Computed values

Compound; Case; Method; Remark; Result
a free-standing (101) film of 5 cation layers cut from polar orthorhombic (Pca21) HfO2; polar axis c, bare; r²SCAN+rVV10; "this method missed its lab check; it may have no barrier to the lower form; only metastable"; "change from the bulk in the spacing between cation layers 1 and 2 (counted from the polarization's positive face) 1.1 %; change from the bulk in the spacing between cation layers 2 and 3 (counted from the polarization's positive face) -6.4 %; change from the bulk in the spacing between cation layers 3 and 4 (counted from the polarization's positive face) -0.3 %; change from the bulk in the spacing between cation layers 4 and 5 (counted from the polarization's positive face) -6.6 %"
slab model of the monoclinic Hf₀.₅Zr₀.₅O₂ (011) surface (P21/c, free-standing, 8 cation layers); alternating Hf/Zr layers, coverage of 1 HF per 38 Å² surface cell on each side; r²SCAN+rVV10; "not checked against measurements; sensitive to the arrangement of H"; "change from the bulk in the spacing between cation layers 1 and 2 (counted from the face with the higher vacuum level) -8.0 %; change from the bulk in the spacing between cation layers 2 and 3 (counted from the face with the higher vacuum level) 2.9 %; change from the bulk in the spacing between cation layers 3 and 4 (counted from the face with the higher vacuum level) -1.3 %; change from the bulk in the spacing between cation layers 4 and 5 (counted from the face with the higher vacuum level) 1.0 %; change from the bulk in the spacing between cation layers 5 and 6 (counted from the face with the higher vacuum level) -1.2 %; change from the bulk in the spacing between cation layers 6 and 7 (counted from the face with the higher vacuum level) 2.8 %"
polar o-phase (Pca21) ZrO₂ (101) film with 7 layers of metal ions and vacuum on both sides; polar along c, both faces bare; r²SCAN+rVV10; "this method missed its lab check; it may have no barrier to the lower form; only metastable"; "change from the bulk in the spacing between cation layers 1 and 2 (counted from the polarization's positive face) -0.4 %; change from the bulk in the spacing between cation layers 2 and 3 (counted from the polarization's positive face) -2.8 %; change from the bulk in the spacing between cation layers 3 and 4 (counted from the polarization's positive face) -5.5 %; change from the bulk in the spacing between cation layers 4 and 5 (counted from the polarization's positive face) 6.0 %; change from the bulk in the spacing between cation layers 5 and 6 (counted from the polarization's positive face) 8.3 %; change from the bulk in the spacing between cation layers 6 and 7 (counted from the polarization's positive face) -16.2 %"
substrate-free film of 8 cation planes cut parallel to (100) from a halite-type ZnO crystal (Fm-3m); 2×2 supercell, 4 H₂O adsorbed on each surface per 36 Å² cell; r²SCAN+rVV10; not checked against measurements; "change from the bulk in the spacing between cation layers 1 and 2 (counted from the surface, mean of both faces) 6.4 %; change from the bulk in the spacing between cation layers 2 and 3 (counted from the surface, mean of both faces) -1.6 %; change from the bulk in the spacing between cation layers 3 and 4 (counted from the surface, mean of both faces) 0.5 %; change from the bulk in the spacing between cation layers 4 and 5 (counted from the surface, mean of both faces) -0.4 %"